Computed values

Calculations on the Ga_Zr–Ta_Zr center in baddeleyite (ZrO2) (charge +1, spin 1/2, about C1 symmetry, nucleus: O with 1 Ga at 1.91 Å and 2 Zr at 2.04 to 2.15 Å, 2.74 Å from the atom with the most spin) with r²SCAN on HSE06 geometries (remark: a lower, rearranged state exists) yield an oxygen-17 quadrupole coupling constant (QCC) of -2.17 MHz and a net spin within the atom's Voronoi cell of 0.037 electrons.
With r²SCAN on HSE06 geometries, we obtain for the Si_Hf–W_Hf center in monoclinic HfO2 (charge 0, spin 1, about C1 symmetry, nucleus: O with 1 Si at 1.70 Å, 1 W at 2.36 Å and 2 Hf at 2.42 to 2.77 Å, 2.36 Å from the atom with the most spin) an oxygen-17 quadrupole coupling constant (QCC) of -5.47 MHz and a net spin within the atom's Voronoi cell of 0.044 electrons.
With r²SCAN on HSE06 geometries, we obtain for the point defect Pd_In in bixbyite In2O3 (Ia-3, No. 206) (charge 0, spin 1/2, on the In site with 6 O at a mean 2.18 Å, about Ci symmetry, nucleus: O with 1 Pd at 2.06 Å and 3 In at 2.17 to 2.24 Å, 2.06 Å from the atom with the most spin, mean of 2 alike) an oxygen-17 quadrupole coupling constant (QCC) of -4.33 MHz and a net spin within the atom's Voronoi cell of 0.014 electrons.
Calculations on the Ca_Ga–N_O center in β-Ga2O3 (C2/m, No. 12) (charge +3, spin 1/2, on the O site with 3 Ga at a mean 1.91 Å and the Ga site with 6 O at a mean 2.00 Å, about C1 symmetry, nucleus: O with 1 N at 1.36 Å and 2 Ga at 2.02 to 2.15 Å, 1.36 Å from the atom with the most spin) with r²SCAN on HSE06 geometries (remark: the sign means little, as η is near 1) yield an oxygen-17 quadrupole coupling constant (QCC) of -12.0 MHz.
Calculations on Mg on Al's site next to a vacancy of O in theta-Al2O3 (C2/m) (charge 0, spin 1/2, on the O site with 3 Al at a mean 1.83 Å and the Al site with 6 O at a mean 1.93 Å, about C1 symmetry, nucleus: O with 3 Al at 1.77 to 1.85 Å, 3.42 Å from the atom with the most spin) with r²SCAN on HSE06 geometries (remark: this charge is never the stable one) yield an oxygen-17 quadrupole coupling constant (QCC) of 4.13 MHz and a net spin within the atom's Voronoi cell of 0.026 electrons.
Calculations on the Mg_Hf–H_i center in HfZrO4 (Pc, No. 7) (polar orthorhombic phase, Hf and Zr in alternate (001) planes, charge 0, spin 1/2, about C1 symmetry, nucleus: O with 2 Hf at 2.02 to 2.22 Å and 1 Zr at 2.17 Å, 2.59 Å from the atom with the most spin) with r²SCAN on HSE06 geometries (remark: this charge is never the stable one) yield an oxygen-17 quadrupole coupling constant (QCC) of 1.77 MHz and a net spin within the atom's Voronoi cell of 0.092 electrons.
Calculations on the F_O–Si_Hf center in hafnon (HfSiO4) (charge +2, spin 1/2, about C1 symmetry, nucleus: O with 2 Si at 1.71 to 1.77 Å and 1 Hf at 2.56 Å, 2.64 Å from the atom with the most spin) with r²SCAN on HSE06 geometries yield an oxygen-17 quadrupole coupling constant (QCC) of -6.45 MHz and a net spin within the atom's Voronoi cell of 0.028 electrons.
Calculations on the point defect Ir_Zn in ZnO (charge +2, spin 1/2, about Cs symmetry, nucleus: O with 4 Zn at 1.93 to 1.98 Å, 4.87 Å from the atom with the most spin, mean of 2 alike) with r²SCAN on HSE06 geometries (remark: sensitive to the k-mesh) yield an oxygen-17 quadrupole coupling constant (QCC) of -0.46 MHz and a net spin within the atom's Voronoi cell of 0.003 electrons.